DFT results

When Ge_Si in ZnSiSb2 (space group #160) (substituted fraction x = 1/13) is calculated with PBE, the electronic density of states near the Fermi level (within about 0.4 eV) is 0.224 states/eV per atom. When the Zr2InC MAX phase(11-20) surface (6.7 Å thick film) is calculated with LDA, the electronic density of states near the Fermi level (within about 0.2 eV) is 0.790 states/eV per atom. When the SnP(100) surface (space group #107) (11.5 Å thick film) is calculated with PW91, the electronic density of states near the Fermi level (within about 0.2 eV) is 0.319 states/eV per atom. When the α-PbO2-type SnO2(100) surface (7.2 Å thick film) is calculated with HSE06@PBE, the electron affinity is 6.62 eV. In the lab, SnO2 (phase not stated) shows an electron affinity of 4.3 eV (conduction band minimum relative to vacuum). We ran PBE+D3(BJ) on TeSeO6 (space group #5) and found that its direction-averaged optical dielectric constant is 3.915 and its direction-averaged n(0) is 1.979. We ran PBEsol on the ordered Zr0.5Ti0.5N(11-20) surface (space group #187) (4.6 Å thick film) and found that its calculated band gap is 0.00 eV. We ran PBEsol on InAlS2O (space group C2) and found that its atomic volume is 16.2 A^3/atom. When a two-dimensional crystal of In4TeSeS2 (space group #8) (layer count 1) is calculated with LDA (remark: doubtful), the electron affinity is 4.37 eV. When P_Se in PtSSe (space group #11) (doped with 25% phosphorus) is calculated with revPBE (remark: doubtful: the average over energy may be far from the value at the Fermi level itself, and can even change the other way), the electronic density of states near the Fermi level (within about 0.4 eV) is 0.199 states/eV per atom. We ran PBE on v_Al⁰ (site 3 of 6) in Al3N2P (space group #156) (36 atoms/cell) and found that its electronic density of states near the Fermi level (within about 0.4 eV) is 0.175 states/eV per atom. When the IrCuAl2(110) surface (space group #67) (6.5 Å thick film) is calculated with PBE, the γ_surf is 1.60 J m⁻². When SnAl2 (space group #180) is calculated with r2SCAN+SOC, the electronic density of states near the Fermi level (within about 0.2 eV) is 0.438 states/eV per atom. We ran SevenNet-0 (machine-learned potential) on CoCu (space group #194) and found that its C44 is 39.92 GPa. When TiNb2TaC4 (space group #10) is calculated with MS2, the electronic density of states near the Fermi level (within about 0.4 eV) is 0.323 states/eV per atom. We ran LDA on a two-dimensional crystal of SnBiSbTe4 (space group #160) (layer count 1) (remark: doubtful) and found that its electron affinity is 4.43 eV. When the (0001) surface of C40 NbSi2 (space group P6222) (10.9 Å film) is calculated with PBEsol, the electronic density of states near the Fermi level (within about 0.2 eV) is 0.753 states/eV per atom.